Simulation summary

V<sub>4</sub>Fe<sub>4</sub>Ir<sub>5</sub> in I4/m, (100) surface, 14.1 Å thin film by PBEsol (remark: doubtful) => mean distance to the nearest neighbour 2.429 Å, distance between the film's outermost nuclei 13.71 Å, shortest distance between two atoms 2.276 Å
Y3AgCu2 in P4/mmm by MACE-MPA-0 (machine-learned potential) => formation energy -0.28 eV/atom
Ag<sub>2</sub>Te<sub>3</sub> in Immm, (010) surface, 13.0 Å thin film by r2SCAN => mean distance to the nearest neighbour 2.760 Å, distance between the film's outermost nuclei 12.09 Å, shortest distance between two atoms 2.675 Å
Sc<sub>4</sub>Ni<sub>5</sub>Zn in P4/mmm, neutral C in an interstitial position, 40-atom supercell, referenced to the pure elements by SevenNet-l3i5 (machine-learned potential) => formation energy -0.55 eV
In3GaAl4N8 in Pm, neutral Al vacancy (site 3 of 4), 32-atom cell, from the pure elements by PBEsol => formation energy 9.21 eV
Sc<sub>5</sub>Si<sub>2</sub>Sb in Fmmm, neutral vacancy on the Sb sublattice, supercell of 32 atoms by PBEsol => density of states within about 0.4 eV of the Fermi level 1.270 states/eV per atom
Y2MnSi2 in C2/m by HSE03 => density of states within about 0.4 eV of the Fermi level 0.329 states/eV per atom, largest spin moment on one atom 3.696 μB
Hf<sub>4</sub>Nb<sub>2</sub>Al<sub>3</sub>C<sub>3</sub> in C2/c, In atom occupying an Al lattice site (site 2 of 2), 1 out of 6 by LDA => density of states within about 0.4 eV of the Fermi level 0.355 states/eV per atom
LaHg<sub>2</sub> in P6/mmm, (11-20) surface, 5.0 Å thin film by PBEsol => surface energy 0.93 J/m2
InGaAs<sub>2</sub> in Pmc2<sub>1</sub>, (010) surface, 14.4 Å thin film by MGGAC => calculated band gap 1.48 eV [experiment: Ga0.5In0.5As (alloy): band gap 0.8 eV (polycrystal, 100 K, direct, n = 5e16 to 2.5e18 cm-3, photoconductivity)]
In<sub>4</sub>GaPAs<sub>4</sub> in Cm, (010) surface, 4.2 Å thin film by PBEsol => ionization potential 5.19 eV
YAuO in P4/nmm by MACE-MPA-0 (machine-learned potential) => shear modulus (Hill average) 39.42 GPa, Young's modulus (Hill average) 104.0 GPa, elastic constant C11 162.7 GPa, elastic constant C12 60.09 GPa, elastic constant C13 74.53 GPa, elastic constant C33 125.6 GPa
In<sub>3</sub>Ga<sub>2</sub>Te<sub>3</sub>Se<sub>2</sub> in I4/mmm, (100) surface, 4.2 Å thin film by HSE06 (remark: doubtful) => density of states within about 0.2 eV of the Fermi level 0.231 states/eV per atom
KAlC2O6 in R-3, N substituting for O, 16.7% N by r2SCAN+D4 => calculated gap between filled and empty levels 2.176 eV
LaIrSbO6 in P312 by PBEsol => formation energy -1.84 eV/atom
Mn<sub>2</sub>ZrWO<sub>8</sub> in Cmmm, (010) surface, 10.5 Å thin film by TASK (remark: not the ground state) => magnetic moment 0.67 μB/atom
Hg2ZnO3 in Cmc21, (100) surface, 15.8 Å film by r2SCAN => calculated smallest direct gap 0.209 eV
WTi3O8 in Immm, neutral O vacancy (site 1 of 3), 36-atom cell, from the pure elements by rMS-RPBEl (remark: doubtful: it includes the strain energy of another functional's geometry) => formation energy 5.29 eV
Sr<sub>5</sub>S<sub>4</sub>Se in C2/m by MACE-MPA-0 (machine-learned potential) => formation energy -2.13 eV/atom
Cu<sub>2</sub>CdSiS<sub>4</sub> in I-42m by SCAN+rVV10 => calculated band gap 1.30 eV [experiment: Cu2CdSiS4 (wurtz-stannite, Pmn21): band gap 2.45 eV (300 K, indirect)]
RhPd<sub>2</sub>In<sub>4</sub> in I4/mmm by r2SCAN => density of states within about 0.4 eV of the Fermi level 0.452 states/eV per atom
Sr<sub>4</sub>Ag in I4/m by PET-OMat-S (machine-learned potential) => elastic constant C44 6.20 GPa, Poisson's ratio (Hill average) 0.315, longitudinal speed of sound in a polycrystal 2.628 km/s, transverse speed of sound in a polycrystal 1.367 km/s, elastic Debye temperature 128.0 K
TaNbMo<sub>2</sub> in P4/mmm, (110) surface, 9.0 Å thin film by r2SCAN+SOC => surface energy 2.80 J/m2
BeZnSe<sub>2</sub> in P-4m2, S atom occupying a Se lattice site, 1 out of 16 by r2SCAN+rVV10 => substitution energy -0.48 eV